- crystalline AuTa on amorphous HfSiO4 with 7 O/nm² between them: r2SCAN (remark: a learned potential made the glass; this method failed its lab check) effective workfunction Φ_eff 5.050 eV
- crystalline TaWC2 deposited on a-HfO2, with 2 O/nm² at the interface: r2SCAN (remark: a learned potential made the glass; this method failed its lab check) effective workfunction Φ_eff 4.877 eV
- crystalline Nb3VN4 deposited on a-HfO2, with 4.5 O/nm² at the interface: r2SCAN (remark: a learned potential made the glass; this method failed its lab check) effective workfunction Φ_eff 4.956 eV
- largely disordered Zn3Cd deposited on a-HfO2: r2SCAN (remark: a learned potential made the glass; this method failed its lab check) effective workfunction Φ_eff 3.935 eV
- crystalline TaV on amorphous Al2O3 with 4.5 O/nm² between them: r2SCAN (remark: a learned potential made the glass; this method failed its lab check) effective workfunction Φ_eff 3.937 eV
- crystalline Rh3Al deposited on a-ZrO2: r2SCAN (remark: a learned potential made the glass; this method failed its lab check) effective workfunction Φ_eff 4.662 eV
- Sb3Mo on amorphous ZrO2: r2SCAN (remark: a learned potential made the glass; this method failed a lab check: effective work function on HfO₂) effective workfunction Φ_eff 4.641 eV
- crystalline CuMo deposited on a-HfO2: r2SCAN (remark: a learned potential made the glass; this method failed its lab check) effective workfunction Φ_eff 4.019 eV
- largely disordered HfPt deposited on a-Al2O3, with 7 O/nm² at the interface: r2SCAN (remark: a learned potential made the glass; this method failed its lab check) effective workfunction Φ_eff 4.106 eV
- crystalline Ag3Re deposited on a-HfO2, with 2 O/nm² at the interface: r2SCAN (remark: a learned potential made the glass; this method failed its lab check) effective workfunction Φ_eff 4.695 eV
- Os3Ni deposited on a-HfO2: r2SCAN (remark: a learned potential made the glass; this method failed a lab check: effective work function on HfO₂) effective workfunction Φ_eff 4.350 eV
- AlMo deposited on a-Al2O3: r2SCAN (remark: a learned potential made the glass; this method failed a lab check: effective work function on HfO₂) effective workfunction Φ_eff 3.711 eV